Calculated properties

compound	space group	system	theory	remark	result
elemental silicon-I	-	(Zn_Si–Cu_i) defect complex, charge +1, spin 1, about C3v symmetry, nucleus: Cu with 1 Zn at 2.34 Å and 6 Si at 2.55 to 2.58 Å, part of the defect, 2.58 Å from the atom with the most spin	hybrid DFT (HSE06)	the ground state is unsure; probably depends on the cell's size	net spin within the atom's Voronoi cell 0.091 electrons; local s-channel spin population (PAW-sphere projection) -0.005 electrons; site-projected net spin of p character (PAW sphere) 0.005 electrons; d contribution to the site's PAW-sphere spin magnetisation 0.079 electrons
4H-SiC	P63mc	B on C's site next to B on C's site, 4H polytype, charge +1, spin 1/2, on the quasi-cubic site of C and the quasi-cubic site of C, about C1 symmetry, nucleus: C with 4 Si at 1.84 to 1.91 Å, 3.12 Å from the atom with the most spin	r²SCAN on HSE06 geometries	probably depends on the cell's size	net spin within the atom's Voronoi cell 0.044 electrons
monoclinic hafnium(IV) oxide	-	As_Hf, charge 0, spin 1/2, about C1 symmetry, nucleus: Hf with 7 O at 2.03 to 2.24 Å, 3.69 Å from the atom with the most spin	PBEsol on HSE06 geometries	this charge is never the stable one	net spin within the atom's Voronoi cell 0.008 electrons
alpha-quartz SiO2	P3221	N on O's site next to P on Si's site, charge -1, spin 1/2, about C1 symmetry, nucleus: Si with 4 O at 1.61 to 1.62 Å, 3.03 Å from the atom with the most spin	hybrid DFT (HSE06)	this charge is never the stable one	net spin within the atom's Voronoi cell 0.006 electrons; local s-channel spin population (PAW-sphere projection) 0.003 electrons; site-projected net spin of p character (PAW sphere) 0.003 electrons